DFT results

## Ga3Co2Ni in P4/mmm
PET-OMat-S (machine-learned potential) results
E_form: -0.29 eV atom⁻¹

## ordered Hg0.8Zn0.2Se in R3m
DFT-PBEsol results
E_form: -0.27 eV atom⁻¹

## ordered TaGe0.5Si1.5 in Cm
r2SCAN+SOC results
E_form: -0.30 eV atom⁻¹

## NbHfCSi in Pmn21
DFT-r2SCAN results
remark: doubtful: it includes the strain energy of another functional's geometry
E_form: -0.52 eV atom⁻¹